Computed values

MgGe2Se3 (Immm), mobile electrons by HSE06 with spin–orbit coupling → Seebeck coefficient S at T = 900 K and doping concentration 1e+18 cm⁻³ -590 uV/K, Seebeck coefficient S at T = 900 K and doping concentration 1e+19 cm⁻³ -473 uV/K, Seebeck coefficient S at T = 900 K and doping concentration 1e+20 cm⁻³ -284 uV/K, Seebeck coefficient S at T = 900 K and doping concentration 1e+21 cm⁻³ -126 uV/K
Ca4Ag3F12 (Im-3) by r2SCAN → Ag-projected mean phonon frequency 95 1/cm, Ca-projected mean phonon frequency 231 1/cm, F-projected mean phonon frequency 225 1/cm
NaBa3IrO6 (R-3c) by r2SCAN → Na-projected mean phonon frequency 211 1/cm, Ba-projected mean phonon frequency 106 1/cm, Ir-projected mean phonon frequency 187 1/cm, O-projected mean phonon frequency 362 1/cm
AuI (P42/ncm), hole carriers by r2SCAN with spin–orbit coupling → maximum power factor per unit relaxation time (PF/τ) at 300 K 10 ×10¹⁰ W/(m K² s), maximum power factor per unit relaxation time (PF/τ) at 600 K 25 ×10¹⁰ W/(m K² s), maximum power factor per unit relaxation time (PF/τ) at 900 K 39 ×10¹⁰ W/(m K² s)
antiperovskite Sc3InN, at 600 K by r2SCAN → median phonon MFP for thermal transport 14 nm, median group velocity vg of the heat carriers 2.6 km/s, median heat-carrier lifetime 5.9 ps
Sc3TlB (Pm-3m) by r2SCAN → Sc RMS displacement per axis at 298 K 0.097 Å, Tl RMS displacement per axis at 298 K 0.099 Å, B RMS displacement per axis at 298 K 0.075 Å
Ba2FeTeO6 (C2/m) by r2SCAN+U (remark: has imaginary modes; without LO-TO splitting) → highest Γ-point phonon frequency 720 1/cm
Rb2CuAuBr6 (I4/mmm) by r2SCAN+rVV10 → average on-site IFC (Rb) 12 N/m, average on-site IFC (Cu) 86 N/m, average on-site IFC (Au) 192 N/m, average on-site IFC (Br) 60 N/m